Simulation summary

Within r²SCAN+rVV10//rev-vdW-DF2, c-CH2CH2CH2CH2CH2CH2CH2CH2/Ir(111) (remark: the same calculation in rev-vdW-DF2 missed its lab check) is found to have an adsorption energy E_ads (negative = bound) of -1.07 eV and an E_form using CH4 gas and H2 gas as references of 5.12 eV.
Within HSE06-D3//r²SCAN+rVV10, dicobalt hexacarbonyl tert-butylacetylene adsorbed on Si(100)-(2×1), with one H on each dimer atom (coverage 0.42 per nm², intact) (remark: not checked against measurements) is found to have an adsorption energy (negative if bound) of -0.73 eV.
Within HSE06-D3//r²SCAN+rVV10, atomic H adsorbed on α-cristobalite SiO2(101) with 4.9 NH2 per nm² (coverage 0.61 per nm²) (remark: not checked against measurements; the surface is metastable, as it has a lower form) is found to have an adsorption energy (negative if bound) of -0.04 eV and an adsorption energy per half H2 molecule consumed, free H2 as reference of 2.23 eV.
Within vdW-DF2, HfCp(NMe2)3 adsorbed on bare NiSi(010), in the setting Pnma, whose b is the shortest axis (coverage 0.44 per nm², intact) (remark: not checked against measurements; the thin slab distorts; the surface is metastable, as it has a lower form) is found to have an adsorption energy (negative if bound) of -0.78 eV.
Within RPBE//rev-vdW-DF2, BH3 on acac-precovered Rh(111) (1.3 acac/nm²) (1.57 nm² cell, acac: acetylacetonate) (remark: the same calculation in rev-vdW-DF2 missed its lab check on clean surfaces) is found to have an adsorption energy E_ads (negative = bound) of -1.98 eV.
Within RPBE-D3//r²SCAN+rVV10, MoCl5 adsorbed on the hydroxylated monoclinic HfO2 (-111) surface (2.3 terminal OH/nm² and 2.3 bridging OH/nm²) (coverage 0.76 per nm², intact) (remark: not checked against measurements; partly dissociated, with a bond stretched by over 18%; a bond of the surface opens) is found to have an adsorption energy (negative if bound) of -2.69 eV.
adsorption of Al(acac)3 on hydroxylated α-Al2O3(0001) carrying 15.3 bridging OH per nm² (coverage 0.73 per nm², intact) was studied in HSE06-D3//r²SCAN+rVV10 (remark: not checked against measurements), where its adsorption energy (negative if bound) equals -1.14 eV.
Within r²SCAN+rVV10, CO2 on Si0.5Ge0.5(100) whose Si–Ge dimers carry OH on Si and H on Ge, alternating sides along the row (coverage 0.82 per nm², intact) (remark: not checked against measurements; one random arrangement of the alloy; at best metastable, as a reacted form is lower in r2SCAN+rVV10) is found to have an adsorption energy (negative if bound) of -0.35 eV.
Within optB88-vdW//rev-vdW-DF2, SiF3N(CH3)2 adsorbed on Si/Ti-terminated C54-TiSi2(131) (axes a < b < c) (remark: the same calculation in rev-vdW-DF2 missed its lab check) is found to have an adsorption energy E_ads (negative = bound) of -1.19 eV and a ΔEf (references: CH4(g), NH3(g), SiH4(g), HF(g), H2(g)) of -3.98 eV.
CO adsorbed on TiN(111), with a full layer of O in the places of the next N, and H on one O in three (coverage 1.08 per nm², intact) was studied in vdW-DF2 (remark: not checked against measurements; an idealized termination), where its adsorption energy (negative if bound) equals -0.24 eV.
Within HSE06-D3//r²SCAN+rVV10, CH4 adsorbed on amorphous Si3N4 with 4.3 NH2 and 4.3 NH per nm² (coverage 0.86 per nm², intact) (remark: not checked against measurements; one small patch, and a learned potential made the glass; the surface is metastable, as it has a lower form) is found to have an adsorption energy (negative if bound) of -0.22 eV.
CH3F on clean Ru(0001) (coverage 0.99 per nm², intact) was studied in vdW-DF2 (remark: the same calculation in r2SCAN+rVV10 missed its lab check), where its adsorption energy (negative if bound) equals -0.27 eV.
atomic chlorine adsorbed on the GaN(10-10) surface with one OH on each topmost Ga atom and one H on each topmost N atom (coverage 1.01 per nm²) was studied in HSE06-D3//r²SCAN+rVV10 (remark: not checked against measurements), where its adsorption energy (negative if bound) equals -0.80 eV and its adsorption energy per half Cl2 molecule consumed, free Cl2 as reference equals 0.51 eV.
SiCl3I adsorbed on Si-terminated MnP-type RhSi(011) (axes b < a < c) was studied in r²SCAN+rVV10//rev-vdW-DF2 (remark: the same calculation in rev-vdW-DF2 missed its lab check), where its adsorption energy E_ads (negative = bound) equals -0.71 eV and its ΔEf [HCl(g)/SiH4(g)/HI(g)/H2(g) reference] equals -3.85 eV.
Within r²SCAN+rVV10, F adsorption on bare β-Ga2O3(010) (coverage 0.73 per nm²) (remark: not checked against measurements; the gap nearly closes, so it's sensitive to the cell and method; the surface is metastable, as it has a lower form) is found to have an adsorption energy (negative if bound) of -4.02 eV and an adsorption energy per half F2 molecule consumed, free F2 as reference of -3.16 eV.
Mo(C6H6)2 adsorbed on 4H-SiC(0001), with one OH on each top Si atom (coverage 1.02 per nm², intact) was studied in rev-vdW-DF2//r²SCAN+rVV10 (remark: not checked against measurements; the gap nearly closes, so it's sensitive to the cell and method; an idealized termination), where its adsorption energy (negative if bound) equals -0.47 eV.
Si2Cl6/r-TiO2(110) (clean) (coverage 0.87 per nm², intact) was studied in HSE06-D3//r²SCAN+rVV10 (remark: not checked against measurements; depends on the slab's thickness; at best metastable, as a reacted form is lower in r2SCAN+rVV10), where its adsorption energy (negative if bound) equals -1.05 eV.
Within rev-vdW-DF2, SiH3Br adsorbed on the Si-terminated (112) surface of tetragonal MoSi2 (remark: this method missed its lab check) is found to have an adsorption energy E_ads (negative = bound) of -0.40 eV and an E_f [SiH4(g)/HBr(g)/H2(g) reference] of -1.14 eV.
NO adsorbed on Al/Co-terminated CoAl(110) was studied in RPBE//rev-vdW-DF2 (remark: the same calculation in rev-vdW-DF2 missed its lab check), where its adsorption energy E_ads (negative = bound) equals -2.07 eV and its E_f [NH3(g)/H2O(g)/H2(g) reference] equals 2.03 eV.
3-hexyne adsorbed on bare monoclinic WO3(001) (coverage 0.92 per nm², intact) was studied in RPBE-D3//r²SCAN+rVV10 (remark: the gap nearly closes, so it's sensitive to the cell and method), where its adsorption energy (negative if bound) equals -1.02 eV.